CsNdP4O12 (P21) | r2SCAN | largest shear thickness coupling k2: 0.5 % | largest clamped film e31f: 0.15 C/m² | largest harvesting figure: 0.4 GPa
orthorhombic TiLa$_{2}$O$_{5}$, holes | HSE06+SOC | Seebeck coefficient at 900 K (doping 1e+18 per cm³): 796 μV/K | Seebeck coefficient at 900 K (doping 1e+19 per cm³): 597 μV/K | Seebeck coefficient at 900 K (doping 1e+20 per cm³): 399 μV/K | Seebeck coefficient at 900 K (doping 1e+21 per cm³): 200 μV/K
La2GaAlO6 (C2/m) | r2SCAN | energy above hull: 4 meV/atom | cohesive energy: 6.42 eV/atom | density: 6.89 g/cm³
pyrochlore In$_{2}$Pt$_{2}$O$_{7}$, holes | r2SCAN+SOC | Seebeck coefficient at 300 K (doping 1e+18 per cm³): 606 μV/K | Seebeck coefficient at 300 K (doping 1e+19 per cm³): 408 μV/K | Seebeck coefficient at 300 K (doping 1e+20 per cm³): 220 μV/K | Seebeck coefficient at 300 K (doping 1e+21 per cm³): 91 μV/K
NbP$_{2}$S$_{6}$ (P1, No. 1) | r2SCAN+rVV10 | isochoric specific heat at 298 K: 0.546 J/(g K)
ErBi2O4I (#123), mobile holes (h⁺) | HSE06 | Seebeck coefficient at 600 K (doping 1e+18 per cm³): 667 μV/K | Seebeck coefficient at 600 K (doping 1e+19 per cm³): 469 μV/K | Seebeck coefficient at 600 K (doping 1e+20 per cm³): 272 μV/K | Seebeck coefficient at 600 K (doping 1e+21 per cm³): 100 μV/K
RbInW2O8 (P-3m1), holes | HSE06+SOC | Seebeck coefficient at 600 K (doping 1e+18 per cm³): 818 μV/K | Seebeck coefficient at 600 K (doping 1e+19 per cm³): 620 μV/K | Seebeck coefficient at 600 K (doping 1e+20 per cm³): 422 μV/K | Seebeck coefficient at 600 K (doping 1e+21 per cm³): 223 μV/K
GdNa$_{3}$Br$_{6}$ (P2$_{1}$/c, No. 14) | r2SCAN+rVV10 | volume: 28.9 Å³ per atom
ScBiAg$_{2}$S$_{4}$ (P2/m, No. 10), holes | r2SCAN+SOC (remark: The undoped crystal's own electrons and holes change the coefficient by 10 μV/K or more up to 10¹⁸ per cm³ at 900 K, and the second set's often at heavier doping and lower temperature too. Those values hang on the gap, and on giving electrons and holes the same relaxation time. r2SCAN usually makes a gap too narrow. HSE06 gives these bands a gap of 1.15 eV) | highest power factor over relaxation time (300 K): 25 ×10¹⁰ W/(m K² s) | highest power factor over relaxation time (600 K): 60 ×10¹⁰ W/(m K² s) | highest power factor over relaxation time (900 K): 88 ×10¹⁰ W/(m K² s)
LaYZr2O7 (Imma) | r2SCAN (remark: has imaginary modes) | electronic permittivity: 4.41 | refractive index: 2.10 | birefringence: 0.001 | reflectance below the gap: 0.126 | electronic polarisability: 19.2 Å³ per formula unit | highest polar longitudinal frequency: 677 cm-1
Bi$_{2}$Sr$_{2}$Se$_{5}$ (P$\bar{3}$m1, No. 164), temperature: 300 K | r2SCAN+rVV10 | frequency below which heat is carried (50%): 40 cm-1 | frequency below which heat is carried (90%): 120 cm-1
GaLaOSe$_{2}$ (Pca2$_{1}$, No. 29) | r2SCAN | strongest infrared line: 261 cm-1 | strongest infrared line's intensity: 729 km/mol | total infrared intensity: 2999 km/mol | highest polar longitudinal frequency: 502 cm-1